NaO2I (C2/c) | MACE-MPA-0 (machine-learned potential) | G_H: 12.20 GPa | isotropic Young's modulus in the Voigt–Reuss–Hill (VRH) scheme: 31.11 GPa | Voigt-Reuss-Hill Poisson ratio ν_VRH: 0.275 | aggregate compressional wave velocity V_P: 3.093 km/s | polycrystalline shear wave velocity: 1.723 km/s | elastic Debye temperature θ_D: 216.4 K
tetragonal Ca3GeO5 (I4/mcm, No. 140) | SevenNet-0 (machine-learned potential) | G_H: 44.66 GPa | isotropic Young's modulus in the Voigt–Reuss–Hill (VRH) scheme: 114.9 GPa | elastic stiffness constant C11: 143.1 GPa | elastic stiffness constant C12: 49.00 GPa | elastic stiffness constant C13: 68.44 GPa | elastic stiffness constant C33: 153.6 GPa
cubic MgIrLi2 (F-43m, No. 216) | PET-MAD-S 1.6 (machine-learned potential) | G_H: 23.77 GPa | isotropic Young's modulus in the Voigt–Reuss–Hill (VRH) scheme: 63.81 GPa | energy relative to the I4/mmm phase: -14.99 meV atom⁻¹ | Voigt-Reuss-Hill Poisson ratio ν_VRH: 0.343
trigonal GeSi4C5 (P3m1, No. 156) | DFT (PBEsol) | G_H: 177.5 GPa | isotropic Young's modulus in the Voigt–Reuss–Hill (VRH) scheme: 417.5 GPa | elastic stiffness constant C11: 481.9 GPa | elastic stiffness constant C12: 105.2 GPa | elastic stiffness constant C13: 58.79 GPa
VNiSi3 (Cmmm) | PET-OMat-S (machine-learned potential) (remark: doubtful: it relaxed to a cell whose proportions differ from the given one's by over 8%) | G_H: 57.02 GPa | isotropic Young's modulus in the Voigt–Reuss–Hill (VRH) scheme: 148.8 GPa | Voigt-Reuss-Hill Poisson ratio ν_VRH: 0.305 | aggregate compressional wave velocity V_P: 6.629 km/s | polycrystalline shear wave velocity: 3.513 km/s | elastic Debye temperature θ_D: 485.8 K
rhombohedral PtCu3Al3 (R3m, No. 160) | PET-MAD-S 1.6 (machine-learned potential) | G_H: 53.39 GPa | isotropic Young's modulus in the Voigt–Reuss–Hill (VRH) scheme: 139.7 GPa | elastic stiffness constant C11: 174.8 GPa | elastic stiffness constant C12: 79.75 GPa | elastic stiffness constant C13: 91.38 GPa | elastic stiffness constant C33: 232.7 GPa
cubic NbMoRuCu (F-43m, No. 216) | PET-OMat-S (machine-learned potential) | G_H: 46.41 GPa | isotropic Young's modulus in the Voigt–Reuss–Hill (VRH) scheme: 129.2 GPa | elastic stiffness constant C11: 215.2 GPa | elastic stiffness constant C12: 189.6 GPa | elastic stiffness constant C44: 101.5 GPa | Voigt-Reuss-Hill Poisson ratio ν_VRH: 0.391
monoclinic Cu3AsS4 (Pc, No. 7) | PET-OMAD-S (machine-learned potential) | G_H: 16.84 GPa | isotropic Young's modulus in the Voigt–Reuss–Hill (VRH) scheme: 46.73 GPa | Γ-point frequency of the computational cell's topmost phonon branch: 342.0 1/cm | E − E(Pmn21 ordering): 54.31 meV atom⁻¹ | Voigt-Reuss-Hill Poisson ratio ν_VRH: 0.387 | aggregate compressional wave velocity V_P: 4.458 km/s; vs observed: Cu3AsS4 (phase not stated): shear modulus = 47.5 GPa (298 K, ultrasound), Young's modulus = 132 GPa (298 K), longitudinal speed of sound = 5.5 km/s (298 K, ultrasound)
cubic KBa2O6Br (Fm-3m, No. 225) | DFT (PBEsol) | G_H: 38.95 GPa | isotropic Young's modulus in the Voigt–Reuss–Hill (VRH) scheme: 101.7 GPa | elastic stiffness constant C11: 183.1 GPa | elastic stiffness constant C12: 39.52 GPa | elastic stiffness constant C44: 25.22 GPa
tetragonal Al5As4Sb (I-4, No. 82) | DFT (r2SCAN) | G_H: 42.14 GPa | isotropic Young's modulus in the Voigt–Reuss–Hill (VRH) scheme: 105.7 GPa | elastic stiffness constant C11: 119.0 GPa | elastic stiffness constant C12: 42.99 GPa | elastic stiffness constant C13: 52.20 GPa
rhombohedral CuAg3Al3 (R3m, No. 160) | EAM (force field) | G_H: 33.37 GPa | isotropic Young's modulus in the Voigt–Reuss–Hill (VRH) scheme: 90.64 GPa | elastic stiffness constant C11: 164.8 GPa | elastic stiffness constant C12: 87.36 GPa | elastic stiffness constant C13: 75.63 GPa | elastic stiffness constant C33: 152.9 GPa
tetragonal Ti2TaNbNi2Ga10 (I4/mmm, No. 139) | SevenNet-l3i5 (machine-learned potential) | G_H: 21.19 GPa | isotropic Young's modulus in the Voigt–Reuss–Hill (VRH) scheme: 59.97 GPa | elastic stiffness constant C11: 187.9 GPa | elastic stiffness constant C12: 87.96 GPa | elastic stiffness constant C13: 93.71 GPa | elastic stiffness constant C33: 143.5 GPa
Ir2Si (Fm-3m) | MACE-MPA-0 (machine-learned potential) | G_H: 93.70 GPa | isotropic Young's modulus in the Voigt–Reuss–Hill (VRH) scheme: 247.1 GPa | elastic stiffness constant C11: 444.2 GPa | elastic stiffness constant C12: 117.8 GPa | elastic stiffness constant C44: 63.49 GPa | Voigt-Reuss-Hill Poisson ratio ν_VRH: 0.318
monoclinic Rb2Sn3Te5 (C2/m, No. 12) | PET-MAD-S 1.6 (machine-learned potential) | G_H: 7.89 GPa | isotropic Young's modulus in the Voigt–Reuss–Hill (VRH) scheme: 20.44 GPa | Voigt-Reuss-Hill Poisson ratio ν_VRH: 0.295 | aggregate compressional wave velocity V_P: 2.344 km/s | polycrystalline shear wave velocity: 1.264 km/s | elastic Debye temperature θ_D: 123.7 K
LiSc4Ru2 (R-3m) | PET-OMat-S (machine-learned potential) | G_H: 22.18 GPa | isotropic Young's modulus in the Voigt–Reuss–Hill (VRH) scheme: 61.24 GPa | elastic stiffness constant C11: 108.8 GPa | elastic stiffness constant C12: 66.62 GPa | elastic stiffness constant C13: 77.43 GPa | elastic stiffness constant C33: 110.2 GPa
Lu4SnSiS2 (I-4m2) | SevenNet-0 (machine-learned potential) | G_H: 24.42 GPa | isotropic Young's modulus in the Voigt–Reuss–Hill (VRH) scheme: 66.79 GPa | elastic stiffness constant C11: 184.0 GPa | elastic stiffness constant C12: 32.10 GPa | elastic stiffness constant C13: 38.22 GPa | elastic stiffness constant C33: 172.3 GPa
rhombohedral LaLuSbBi (R3m, No. 160) | MACE-MPA-0 (machine-learned potential) | G_H: 29.77 GPa | isotropic Young's modulus in the Voigt–Reuss–Hill (VRH) scheme: 75.10 GPa | elastic stiffness constant C11: 90.77 GPa | elastic stiffness constant C12: 30.76 GPa | elastic stiffness constant C13: 37.82 GPa | elastic stiffness constant C33: 77.75 GPa
orthorhombic Zr5TiGa2C2 (Amm2, No. 38) | MACE-MPA-0 (machine-learned potential) | G_H: 66.47 GPa | isotropic Young's modulus in the Voigt–Reuss–Hill (VRH) scheme: 170.9 GPa | Voigt-Reuss-Hill Poisson ratio ν_VRH: 0.285 | aggregate compressional wave velocity V_P: 5.810 km/s | polycrystalline shear wave velocity: 3.185 km/s | elastic Debye temperature θ_D: 411.9 K
trigonal V2C (P-3m1, No. 164) | GFN1-xTB (tight binding) | G_H: 62.40 GPa | isotropic Young's modulus in the Voigt–Reuss–Hill (VRH) scheme: 159.8 GPa | elastic stiffness constant C11: 231.1 GPa | elastic stiffness constant C12: 76.61 GPa | elastic stiffness constant C13: 68.65 GPa | elastic stiffness constant C33: 202.6 GPa
rhombohedral HgZnSeTe (R3m, No. 160) | Stillinger-Weber (force field) | G_H: 20.70 GPa | isotropic Young's modulus in the Voigt–Reuss–Hill (VRH) scheme: 54.98 GPa | elastic stiffness constant C11: 79.53 GPa | elastic stiffness constant C12: 38.67 GPa | elastic stiffness constant C13: 38.27 GPa | elastic stiffness constant C33: 91.98 GPa
Na2InBO4 (I-4) | SevenNet-l3i5 (machine-learned potential) | G_H: 31.02 GPa | isotropic Young's modulus in the Voigt–Reuss–Hill (VRH) scheme: 82.62 GPa | elastic stiffness constant C11: 155.6 GPa | elastic stiffness constant C12: 42.53 GPa | elastic stiffness constant C13: 74.55 GPa | elastic stiffness constant C33: 78.01 GPa
orthorhombic Sc6FeAg2 (Amm2, No. 38) | MACE-MPA-0 (machine-learned potential) (remark: doubtful) | G_H: 15.53 GPa | isotropic Young's modulus in the Voigt–Reuss–Hill (VRH) scheme: 42.96 GPa | Voigt-Reuss-Hill Poisson ratio ν_VRH: 0.383 | aggregate compressional wave velocity V_P: 4.143 km/s | polycrystalline shear wave velocity: 1.804 km/s | elastic Debye temperature θ_D: 220.1 K
MgPb3Sn2S6 (P3m1) | DFT (r2SCAN) | G_H: 31.87 GPa | isotropic Young's modulus in the Voigt–Reuss–Hill (VRH) scheme: 81.44 GPa | elastic stiffness constant C11: 95.77 GPa | elastic stiffness constant C12: 39.41 GPa | elastic stiffness constant C13: 45.82 GPa
tetragonal SrAgTeCl (P4/nmm, No. 129) | PET-OMat-S (machine-learned potential) | G_H: 9.82 GPa | isotropic Young's modulus in the Voigt–Reuss–Hill (VRH) scheme: 26.94 GPa | elastic stiffness constant C11: 66.79 GPa | elastic stiffness constant C12: 23.34 GPa | elastic stiffness constant C13: 24.88 GPa | elastic stiffness constant C33: 41.49 GPa
tetragonal Cs2Sr2PAs (P4mm, No. 99) | DFT (r2SCAN) | G_H: 8.69 GPa | isotropic Young's modulus in the Voigt–Reuss–Hill (VRH) scheme: 22.75 GPa | elastic stiffness constant C11: 38.90 GPa | elastic stiffness constant C12: 6.33 GPa | elastic stiffness constant C13: 13.57 GPa
orthorhombic MgHg3S2Se2 (Fmm2, No. 42) | DFT (r2SCAN) | G_H: 15.01 GPa | isotropic Young's modulus in the Voigt–Reuss–Hill (VRH) scheme: 41.20 GPa | Voigt-Reuss-Hill Poisson ratio ν_VRH: 0.373 | aggregate compressional wave velocity V_P: 3.362 km/s | polycrystalline shear wave velocity: 1.514 km/s
tetragonal Hf2FeIn (P4/mmm, No. 123) | PET-OMat-S (machine-learned potential) | G_H: 34.64 GPa | isotropic Young's modulus in the Voigt–Reuss–Hill (VRH) scheme: 94.30 GPa | elastic stiffness constant C11: 167.5 GPa | elastic stiffness constant C12: 65.79 GPa | elastic stiffness constant C13: 101.0 GPa | elastic stiffness constant C33: 148.8 GPa
cubic YGaCl6 (Fm-3m, No. 225) | AM05 | G_H: 20.75 GPa | isotropic Young's modulus in the Voigt–Reuss–Hill (VRH) scheme: 53.50 GPa | elastic stiffness constant C11: 100.8 GPa | elastic stiffness constant C12: 13.05 GPa | elastic stiffness constant C44: 11.90 GPa
tetragonal MgCu2SiSe4 (I-42m, No. 121) | PET-OMAD-S (machine-learned potential) | G_H: 22.35 GPa | isotropic Young's modulus in the Voigt–Reuss–Hill (VRH) scheme: 60.17 GPa | elastic stiffness constant C11: 86.20 GPa | elastic stiffness constant C12: 57.32 GPa | elastic stiffness constant C13: 55.88 GPa | elastic stiffness constant C33: 76.70 GPa
tetragonal Y2SeO6 (I-42m, No. 121) | MACE-MPA-0 (machine-learned potential) | G_H: 19.92 GPa | isotropic Young's modulus in the Voigt–Reuss–Hill (VRH) scheme: 56.87 GPa | elastic stiffness constant C11: 166.3 GPa | elastic stiffness constant C12: 111.6 GPa | elastic stiffness constant C13: 102.8 GPa | elastic stiffness constant C33: 216.6 GPa
tetragonal Mn2CoPd9 (I4/mmm, No. 139), I4/mmm ordered phase, 67% dissimilar pairs | SevenNet-0 (machine-learned potential) | G_H: 40.44 GPa | isotropic Young's modulus in the Voigt–Reuss–Hill (VRH) scheme: 108.9 GPa | Γ-point frequency of the computational cell's topmost phonon branch: 199.8 1/cm | E − E(P4/mmm ordering): -5.974 meV atom⁻¹ | Voigt-Reuss-Hill Poisson ratio ν_VRH: 0.346 | aggregate compressional wave velocity V_P: 4.074 km/s
orthorhombic Nb2Ni (Fmmm, No. 69), constrained to the Nb2Pd lattice | PET-OMat-S (machine-learned potential) | G_H: 39.84 GPa | isotropic Young's modulus in the Voigt–Reuss–Hill (VRH) scheme: 107.8 GPa | Voigt-Reuss-Hill Poisson ratio ν_VRH: 0.352 | aggregate compressional wave velocity V_P: 4.707 km/s | polycrystalline shear wave velocity: 2.248 km/s | elastic Debye temperature θ_D: 291.8 K